Within PBEsol, Y₂CN₂O₂ (P3̄m1) (in the Lu₂CN₂O₂ lattice) is found to have a calculated smallest direct gap of 4.023 eV.
Mo3S4Se2 (P3m1) (on the lattice of Zr3S4Se2) was studied in r2SCAN, where its density of states within about 0.2 eV of the Fermi level equals 0.623 states/eV per atom, its spin polarisation near the Fermi level equals 99.99 % and its largest spin moment on one atom equals 1.894 μB.
Within PBEsol, Mg2Zn4Se3S2Te (P1) is found to have a volume of 23.3 Å³ per atom.
Mg3Zn2S4Te (P1) was studied in r2SCAN, where its mean distance from Mg to its 4 nearest neighbours equals 2.530 Å.
Within optB88-vdW, WPt2Cu (Pmmm) is found to have a density of states within about 0.2 eV of the Fermi level of 0.681 states/eV per atom and a mean Fermi velocity of 4.595 10⁵ m/s.
TiVSi (P4/nmm) was studied in PBEsol, where its bulk modulus equals 161 GPa.
Al₂In₂AsSb₃ (Pmm2) was studied in HSE06, where its calculated smallest direct gap equals 0.976 eV and its hole mass (harmonic mean over directions) equals 0.138 m_e.
Within WC, infinite-layer CuSrO₂ is found to have a calculated band gap of 0.00 eV. Experiment gives CuSrO2 (phase not stated) an optical gap of 1.8 eV (charge-transfer gap).
Ga₃ZnSr₂ (Pmm2) was studied in optB88-vdW, where its formation energy equals -0.49 eV per atom.
Within PBEsol, TlLiGeF₆ (P312) is found to have a hole mass (harmonic mean over directions) of 1.208 m_e, a shear modulus (Hill average) of 12.49 GPa, a Young's modulus (Hill average) of 32.95 GPa, an elastic constant C11 of 49.55 GPa and an elastic constant C12 of 22.45 GPa.
ZrTiAu (I4mm) (on the lattice of ZrTiPd) was studied in TASK, where its density of states within about 0.2 eV of the Fermi level equals 0.439 states/eV per atom and its mean Fermi velocity equals 4.041 10⁵ m/s.
Within PET-OMat-S (machine-learned potential), GaCuPdBa (R3m) (remark: without LO-TO splitting) is found to have a highest zone-center phonon of 195 cm⁻¹.